First-principles data

Within GGA-PBEsol, CaBiAsO6 [P312] is found to have a conduction-band effective mass of 0.42 mₑ.
Within GGA-PBEsol, Au2Cs3I [Immm] is found to have a conduction-band effective mass of 0.47 mₑ.
Within MS-B86bl, MgPbCdO2ICl [Cm] (remark: doubtful) is found to have a conduction-band effective mass of 0.87 mₑ.
Cd3Te4Zn [P3m1] was studied in GLLB-SC, where its conduction-band effective mass equals 0.09 mₑ.